Computed values

[r2SCAN meta-GGA] eta-carbide W3Ni3C: occupation n_5d per W atom = 4.9, band center ε_5d − E_F of occupied W states = -3.36 eV, occupation n_3d per Ni atom = 8.7, band center ε_3d − E_F of occupied Ni states = -2.38 eV, occupation n_2p per C atom = 3.4, band center ε_2p − E_F of occupied C states = -5.23 eV
[r²SCAN+rVV10] C12H12N2O3S in P-1: occupation n_2p per N atom = 2.7, DOS-weighted average of E − E_VBM over occupied N 2p states = -5.69 eV, occupation n_3p per S atom = 3.9, DOS-weighted average of E − E_VBM over occupied S 3p states = -2.57 eV
[r2SCAN meta-GGA] Y2CuAu4Ga3 in P-4m2: occupation n_4s per Ga atom = 1.3, band center ε_4s − E_F of occupied Ga states = -6.94 eV, occupation n_4p per Ga atom = 2.6, band center ε_4p − E_F of occupied Ga states = -3.28 eV
[r²SCAN+rVV10] LiCaI3 in P2_1/m: occupation n_5p per I atom = 5.7, DOS-weighted average of E − E_VBM over occupied I 5p states = -1.28 eV